Calculated properties

amorphous phase of InGaZnO4 (3 K/ps quench), O atom (neighbours Ga at 1.93 Å (which has 4 O), In at 2.11 Å (5 O), In at 2.20 Å (5 O)), quenched sample no. 6, free of defects, convolved with a 1 eV broadening function, energies calibrated on the observed peak of ZnO by LAK with a full core hole on r2SCAN geometries (remark: such values missed their lab check; a learned potential made the glass) → O K-edge NEXAFS peak position (5th of 5) 546.4 eV
α-cristobalite SiO2(101) slab bearing 4.9 single silanols (≡Si-OH) per square nanometer of surface, band of the rock of CH3 bonded to N (mixed with the antisymmetric N-C stretch of CH3 bonded to N; the 3rd highest in wavenumber of 3 such; one mode per cell) at the reacting site after the step Zn-O-H* + Hf(NMe2)4 → Zn-O-Hf(NMe2)3* + HNMe2 (earlier: ZnMe2 binds at O-H and loses Me as CH4, then H2O replaces the grafted group's Me with OH, releasing CH4), 1.6 nm² surface cell by rev-vdW-DF2 (remark: such values missed their lab check in r2SCAN+rVV10; the product may have lower forms) → ν̃_harm 1033 cm-1
4H-SiC (P63mc) with Mg on 2.78% of the C sites (1.3×10²¹ cm⁻³), periodic array of neutral dopants, site beside 4 Si (quasi-cubic), at the undoped r2SCAN lattice, site symmetry 1, no spin-orbit coupling by r2SCAN (remark: not checked against measurements; another form is close in energy, and other methods may prefer it) → relative valence-band velocity after folding correction, at a hole filling of one per dopant 0.93, Bloch spectral weight retained by the unfolded valence band at the level corresponding to one hole per dopant 84 %, Mg site projection of the valence band at the Fermi level of one hole per dopant 0.2 %, replaced-atom fraction of the undoped host valence band at the level that one hole per dopant would reach 2.0 %
Si monovacancy in the vicinity of the Si0.75Ge0.25(001)/SiO2 interface with Si0.75Ge0.25 biaxially strained to the Si lattice parameter, 0.9 Å from interface 1 on the Si0.75Ge0.25 side, at a site with 2 O and 2 Si nearest neighbours by HSE06 (remark: one site in one model; the defect moves or rebonds away from this site; includes a wider rearrangement of the stack; not converged with the cell's size; this method missed its lab check) → Et − Ev (0/-1), Si0.75Ge0.25 0.65 eV, E_CBM(Si0.75Ge0.25) − ε(0/-1) 0.27 eV, (0/-1) charge transition level above the VBM of amorphous SiO2 4.39 eV, trap depth below the conduction band of amorphous SiO2, 0/-1 transition 3.08 eV
interstitial H in the W(110) subsurface, 1.8 H atoms/nm², lowest-energy site 2.15–4.3 Å below the surface by RPBE on rescaled rev-vdW-DF2 geometries → E_abs = E(host + H) − E(host) − ½ E(H2, gas) 1.06 eV
amorphous phase of In-Ga-Zn-O with 2:1:2 cation stoichiometry, O atom (bonded to 1 In, 1 Ga and 2 Zn; 2.74 Å from the defect) at an O vacancy holding one H (charge -1; as H on metal; the missing O was bonded to 1 Ga and 3 Zn; nearest metals Zn at 1.7 Å, Ga at 2.1 Å, Zn at 2.5 Å, Zn at 2.8 Å and In at 2.8 Å) by HSE06 on r2SCAN geometries (remark: such values missed their lab check; a learned potential made the glass; it may ionize in a larger cell; metals trap two of the electrons, and in HSE06 such forms are almost never as stable as charge +1) → oxygen-17 quadrupolar coupling C_Q 2.62 MHz
amorphous phase of In-Ga-Zn-O with 1:3:2 cation stoichiometry, Zn atom (bonded to 4 O; 2.97 Å from the defect) at an O vacancy (charge +2; the missing O was bonded to 1 In, 2 Ga and 1 Zn; nearest metals In at 2.0 Å, Ga at 2.3 Å, Zn at 2.4 Å, Ga at 2.4 Å and In at 2.7 Å) by LAK on r2SCAN geometries (remark: such values missed their lab check; a learned potential made the glass; includes a lasting rearrangement of the glass; the sign means little, as η is near 1) → ⁶⁷Zn quadrupole coupling C_Q (eQV_zz/h) 16.0 MHz
AuAl2 (purple plague) (space group Fm-3m, No. 225), Mn diffusing by the vacancy mechanism, substituting for Al, as a complex with a vacant Al site by PBEsol on r2SCAN geometries (remark: the same calculation in r2SCAN missed its lab check) → diffusion activation energy at constant vacancy concentration 0.95 eV
In2O3(111) (bixbyite, Ia-3, fluorinated surface, 3.4 F/nm²), ligand transfer F* + Si(CH3)4 → CH3* + SiF(CH3)3, which hands CH3 to a top In atom (originally bonded to 3 O and 3 F), 1.78 nm² supercell by r2SCAN+rVV10 (remark: the reagent may bind far more strongly at the surface's O) → zero-point correction to the activation barrier from the adsorbed state 0.00 eV, ΔZPE_ads (before reaction) 0 eV
monoclinic hafnium oxide, Li in an interstitial position next to N substituting for O, charge -1, spin 1/2, on the O site with 4 Hf at a mean 2.20 Å, about C1 symmetry, nucleus: N with 1 Li at 2.04 Å and 4 Hf at 2.13 to 2.23 Å, part of the defect, 3.95 Å from the atom with the most spin by PBEsol on HSE06 geometries (remark: this charge is never the stable one) → isotropic part of the nitrogen-14 hyperfine tensor -0.76 MHz, dipolar hyperfine coupling T of ¹⁴N (A∥ = A_iso + 2T) 0.09 MHz, e²Qq/h (¹⁴N) 0.56 MHz, ∫(ρ↑ − ρ↓) dV over the atom's Voronoi cell 0.003 electrons
rutile germanium dioxide, Au substituting for Ge, charge 0, spin 1/2, about C2h symmetry, nucleus: O with 3 Ge at 1.87 to 1.90 Å, 4.47 Å from the atom with the most spin, mean of 4 alike by DD-PBE0 on HSE06 geometries → a_iso(¹⁷O) -2.73 MHz, ¹⁷O dipolar hyperfine coupling T (A∥ = a_iso + 2T) -1.58 MHz, ¹⁷O quadrupole coupling constant 8.05 MHz, ∫(ρ↑ − ρ↓) dV over the atom's Voronoi cell 0.008 electrons
ordered Mg0.125Zn0.875Se (space group F-43m, No. 216), Cu substituting for Zn, chemically ordered alloy, 4b site, 4 Se neighbors, mean bond length 2.47 Å by DD-RSH-CAM (remark: this method missed its lab check on levels) → full width at half maximum of the emission band at 300 K for electron capture at charge 0 0.25 eV